{"formula": "ScCu2InO4", "sg": "C2/m", "case": "-1.5% uniaxial strain along [001]", "xc": "GLLB-SC", "remark": "doubtful", "direction-averaged hole mass m_h (harmonic mean) [m0]": 3.252}
{"formula": "InGa4As5", "sg": "I-4m2", "case": "-2% biaxial strain in the (110) plane", "xc": "DFT-PBEsol", "remark": "doubtful: the gap is so narrow that the bands may be inverted", "direction-averaged hole mass m_h (harmonic mean) [m0]": 0.042}
{"formula": "BaSnO2", "sg": "R3m", "xc": "DFT-PBEsol", "direction-averaged hole mass m_h (harmonic mean) [m0]": 1.112}
{"formula": "In3AlGa2N6", "sg": "P31m", "xc": "DFT-r2SCAN", "direction-averaged hole mass m_h (harmonic mean) [m0]": 0.344}
{"formula": "HfSi3O8", "sg": "P2", "case": "+0.75% biaxial strain in the (001) plane", "xc": "DFT-PBE", "remark": "doubtful", "direction-averaged hole mass m_h (harmonic mean) [m0]": 2.084}
{"formula": "PbSi5N8", "sg": "I-4", "xc": "DFT-PBEsol", "direction-averaged hole mass m_h (harmonic mean) [m0]": 1.229}
{"formula": "NaLi3H4", "sg": "Pmmm", "case": "-1.5% biaxial strain in the (100) plane", "xc": "DFT-PBEsol", "direction-averaged hole mass m_h (harmonic mean) [m0]": 0.611, "strain energy [meV atom⁻¹]": 1.816, "average of the two in-plane principal stresses (tension taken as positive) [GPa]": -1.427}
{"formula": "ScInN2", "sg": "R-3m", "xc": "WC", "direction-averaged hole mass m_h (harmonic mean) [m0]": 0.414}
{"formula": "AlInGa4P4As2", "sg": "Cm", "xc": "DFT-r2SCAN", "direction-averaged hole mass m_h (harmonic mean) [m0]": 0.243}
{"formula": "Si2CO6", "sg": "C222", "xc": "DFT-PBEsol", "remark": "doubtful", "direction-averaged hole mass m_h (harmonic mean) [m0]": 2.431}
{"formula": "Ge3TiO8", "sg": "P2/m", "xc": "DFT-r2SCAN", "direction-averaged hole mass m_h (harmonic mean) [m0]": 1.464}
{"formula": "Tl3AsSe3", "sg": "R3m", "case": "on the lattice of Tl3AsS3", "xc": "rSCAN", "direction-averaged hole mass m_h (harmonic mean) [m0]": 0.331}
{"formula": "KLiTe", "sg": "P4/nmm", "xc": "DFT-PBEsol", "remark": "doubtful", "direction-averaged hole mass m_h (harmonic mean) [m0]": 0.609}
{"formula": "zirconium titanate", "sg": "Cmmm", "xc": "DFT-PBEsol", "direction-averaged hole mass m_h (harmonic mean) [m0]": 1.952}
{"formula": "ZrPtGe", "sg": "F-43m", "xc": "DFT-PBEsol", "direction-averaged hole mass m_h (harmonic mean) [m0]": 0.393, "G_VRH [GPa]": 64.82, "Young's modulus (Voigt–Reuss–Hill average) [GPa]": 171.2, "elastic stiffness c11 [GPa]": 224.1, "elastic stiffness c12 [GPa]": 127.1}
{"formula": "InAl3N4", "sg": "C2/m", "xc": "GLLB-SC", "direction-averaged hole mass m_h (harmonic mean) [m0]": 0.583}
{"formula": "Y3Si6N11", "sg": "P4bm", "xc": "DFT-PBEsol", "direction-averaged hole mass m_h (harmonic mean) [m0]": 1.548}
{"formula": "Pb3ZrTi2O9", "sg": "Pmm2", "case": "+2% biaxial strain in the (010) plane", "xc": "DFT (LDA)", "direction-averaged hole mass m_h (harmonic mean) [m0]": 0.482, "strain energy [meV atom⁻¹]": 5.668, "average of the two in-plane principal stresses (tension taken as positive) [GPa]": 3.662}
{"formula": "RbPbI2Br", "sg": "P4/mmm", "case": "at 3 GPa", "xc": "SCAN", "direction-averaged hole mass m_h (harmonic mean) [m0]": 0.086}
{"formula": "Ca3Al2N4", "sg": "C2/c", "xc": "GLLB-SC", "direction-averaged hole mass m_h (harmonic mean) [m0]": 0.916}
{"formula": "Al4B4N7As", "sg": "Pmm2", "xc": "rev-vdW-DF2", "direction-averaged hole mass m_h (harmonic mean) [m0]": 0.402}
{"formula": "KScHf2O6", "sg": "Amm2", "xc": "PBE+U", "direction-averaged hole mass m_h (harmonic mean) [m0]": 1.753}
{"formula": "WSSe", "sg": "P-3m1", "case": "+2% biaxial strain in the (0001) plane", "xc": "DFT-r2SCAN", "remark": "doubtful: the gap is so narrow that the bands may be inverted", "direction-averaged hole mass m_h (harmonic mean) [m0]": 0.744}
{"formula": "sinoite (disilicon dinitride oxide)", "xc": "DFT-PBE", "direction-averaged hole mass m_h (harmonic mean) [m0]": 2.463}
{"formula": "In2GaAlO6", "sg": "P-6m2", "xc": "DFT-r2SCAN", "direction-averaged hole mass m_h (harmonic mean) [m0]": 1.892}
{"formula": "Mg2CdZn2O5", "sg": "R3m", "case": "+2% uniaxial strain along [11-20]", "xc": "DFT (LDA)", "direction-averaged hole mass m_h (harmonic mean) [m0]": 0.890}
{"formula": "ScZnInO4", "sg": "R3m", "xc": "DFT (LDA)", "direction-averaged hole mass m_h (harmonic mean) [m0]": 1.935}
{"formula": "Sr2SnTiO6", "sg": "P4/mmm", "xc": "DFT-r2SCAN", "remark": "doubtful", "direction-averaged hole mass m_h (harmonic mean) [m0]": 1.142}
{"formula": "In2Ga4ScAlSe12", "sg": "P1", "case": "+1.5% biaxial strain in the (010) plane, other dimensions held", "xc": "DFT-PBEsol", "direction-averaged hole mass m_h (harmonic mean) [m0]": 0.738, "strain energy [meV atom⁻¹]": 3.834, "average of the two in-plane principal stresses (tension taken as positive) [GPa]": 1.686}
{"formula": "BaSr2Ti3O9", "sg": "P-3m1", "case": "+1% biaxial strain in the (0001) plane", "xc": "DFT-PBE", "direction-averaged hole mass m_h (harmonic mean) [m0]": 1.200, "strain energy [meV atom⁻¹]": 2.524, "average of the two in-plane principal stresses (tension taken as positive) [GPa]": 3.451}
{"formula": "SnMgO2", "sg": "P4mm", "xc": "r2SCAN+D3(BJ)", "direction-averaged hole mass m_h (harmonic mean) [m0]": 1.615}
{"formula": "Ga2AlN3", "sg": "Cm", "case": "+1.5% biaxial strain in the (100) plane", "xc": "DFT-PBEsol", "direction-averaged hole mass m_h (harmonic mean) [m0]": 0.518, "strain energy [meV atom⁻¹]": 5.412, "average of the two in-plane principal stresses (tension taken as positive) [GPa]": 5.258}